First-principles data

At the transition-state theory on r²SCAN+rVV10 level, the reaction Si-H* + MoCl5 → Si-Cl* + MoHCl4 at a full inhibitor layer of (dimethylamino)trimethylsilane (bound by SiMe3(NMe2) + H* → SiC3H9* + C2H7N; 3.4 per nm²) on 2×1 reconstruction of Si(100) with one OH and one H coadsorbed on each dimer and OH at the same end of every dimer in a row (1.18 nm² cell, gas at 10 Pa) (remark: not checked against measurements; from a constrained structure, not a true saddle; the final products' energy is unknown; with estimated vibrations) shows a base-10 logarithm of the per-site net rate in s⁻¹ at 250 °C, assuming no competing reactions of -31.9, a base-10 logarithm of the per-site net rate in s⁻¹ at 400 °C, assuming no competing reactions of -24.8 and a base-10 logarithm of the per-site net rate in s⁻¹ at 550 °C, assuming no competing reactions of -20.3.

According to transition-state theory on optB88-vdW//r²SCAN+rVV10, the reaction C4H9S* → C4H8 + S* + H* at a full inhibitor layer of butanethiol (bound by BuSH → C4H9S* + H*; 0.8 per nm²) on bare amorphous HfO$_2$ substrate (1.19 nm² cell) (remark: r2SCAN+rVV10 missed its lab check on layers' densities and losses; one patch of a glass that a learned potential made) has a base-10 logarithm of the per-site net rate in s⁻¹ at 150 °C, assuming no competing reactions of -12.5, a base-10 logarithm of the per-site net rate in s⁻¹ at 250 °C, assuming no competing reactions of -7.6, a base-10 logarithm of the per-site net rate in s⁻¹ at 350 °C, assuming no competing reactions of -4.2 and a base-10 logarithm of the per-site net rate in s⁻¹ at 450 °C, assuming no competing reactions of -1.8.

According to transition-state theory on rev-vdW-DF2//r²SCAN+rVV10, the reaction CH3O3S* → CH3O2S* + O* at a full inhibitor layer of methanesulfonic acid (bound by MeSO3H → CH3SO3* + ½ H2; 5.9 per nm²) on bare Mo(110) surface (1.54 nm² cell) (remark: r2SCAN+rVV10 missed its lab check on layers' densities and losses; faster ways of decomposing weren't searched; the product can fall back, so it assumes a further step that takes 1 s; the products may lie far above their lowest places; with estimated vibrations) has a base-10 logarithm of the per-site net rate in s⁻¹ at 150 °C, assuming no competing reactions of -1.9, a base-10 logarithm of the per-site net rate in s⁻¹ at 250 °C, assuming no competing reactions of -1.5, a base-10 logarithm of the per-site net rate in s⁻¹ at 350 °C, assuming no competing reactions of -1.3 and a base-10 logarithm of the per-site net rate in s⁻¹ at 450 °C, assuming no competing reactions of -1.1.

According to transition-state theory on r²SCAN+rVV10, the reaction Ru(tmm)(CO)3 → Ru(tmm)(CO)2* + CO (Ru(tmm)(CO)3 = tricarbonyl(trimethylenemethane)ruthenium) at a full inhibitor layer of butylphosphonic acid (bound by BuPO3H2 + OH* → PC4H10O3* + H2O; 3.4 per nm²), less one molecule per cell, on amorphous MoO$_3$ surface bearing 4.1 OH groups per square nanometer, a model of the native oxide on Mo metal (1.46 nm² cell, gas at 10 Pa) (remark: not checked against measurements; a structure isn't fully relaxed; from a constrained structure, not a true saddle; one patch of a glass that a learned potential made; the reference layer relaxed to a lower form; with estimated vibrations) has a base-10 logarithm of the per-site net rate in s⁻¹ at 150 °C, assuming no competing reactions of -20.8, a base-10 logarithm of the per-site net rate in s⁻¹ at 250 °C, assuming no competing reactions of -16.8 and a base-10 logarithm of the per-site net rate in s⁻¹ at 350 °C, assuming no competing reactions of -14.0.